Formula, Space group, Functional, Magnetic moment per atom [Bohr magnetons per atom]
B₆Ti₂W, "C2/m, monoclinic", r2SCAN, 0.00
CdI₃Sr, "R-3, rhombohedral", HSE06+D3, 0.00